First-principles data

* Ni9Sb2Ti (P4/mmm, No. 123), Ti_Ni⁰ defect (site 4 of 4), 48-atom cell: r²SCAN mean radial displacement of the defect's first coordination shell (positive outward) 0.052 Å, largest atomic shift in the host crystal 0.161 Å
* Hf6C (P-31m), neutral C vacancy, 28-atom cell: r²SCAN mean radial displacement of the defect's first coordination shell (positive outward) 0.006 Å, largest atomic shift in the host crystal 0.033 Å
* Ag2K2Te4Zr (C2, No. 5), V_Ag⁰ defect (site 2 of 2), 36-atom cell: r²SCAN mean radial displacement of the defect's first coordination shell (positive outward) -0.040 Å, largest atomic shift in the host crystal 0.086 Å
* AgF6Ti (P-1, No. 2), V_Ag⁰ defect, 32-atom cell: r²SCAN mean radial displacement of the defect's first coordination shell (positive outward) 0.072 Å, largest atomic shift in the host crystal 0.300 Å
* GeN4Si2 (P2_1/m, No. 11), V_N⁰ defect (site 2 of 4), 28-atom cell: r²SCAN mean radial displacement of the defect's first coordination shell (positive outward) -0.068 Å, largest atomic shift in the host crystal 0.144 Å
* Hf4MgS8 (C2/m, No. 12), V_S⁰ defect (site 1 of 3), 26-atom cell: r²SCAN mean radial displacement of the defect's first coordination shell (positive outward) -0.006 Å, largest atomic shift in the host crystal 0.057 Å
* Ge3N8SiSn2 (Imm2, No. 44), Si_Ge⁰ defect (4-fold site), 28-atom cell: r²SCAN mean radial displacement of the defect's first coordination shell (positive outward) -0.083 Å, largest atomic shift in the host crystal 0.084 Å
* N2ScY (Pmmm, No. 47), V_Sc⁰ defect (site 2 of 2), 24-atom cell: r²SCAN mean radial displacement of the defect's first coordination shell (positive outward) 0.149 Å, largest atomic shift in the host crystal 0.171 Å
* Ga6InSb7 (P1, No. 1), V_Ga⁰ defect (site 5 of 6), 28-atom cell: GGA-PBEsol mean radial displacement of the defect's first coordination shell (positive outward) -0.343 Å, largest atomic shift in the host crystal 0.414 Å
* MnBiS2Cl (Pnma), neutral Bi-on-Mn antisite, 40-atom cell: r²SCAN (remark: not the ground state) mean radial displacement of the defect's first coordination shell (positive outward) 0.189 Å, largest atomic shift in the host crystal 0.442 Å
* SbSc5Te5 (P-1, No. 2), Te_Sc⁰ defect (site 2 of 3), 33-atom cell: r²SCAN mean radial displacement of the defect's first coordination shell (positive outward) 0.355 Å, largest atomic shift in the host crystal 1.505 Å
* HfZn3Zr12 (P4/mmm, No. 123), Hf_Zr⁰ defect (site 1 of 5), 32-atom cell: r²SCAN mean radial displacement of the defect's first coordination shell (positive outward) -0.011 Å, largest atomic shift in the host crystal 0.024 Å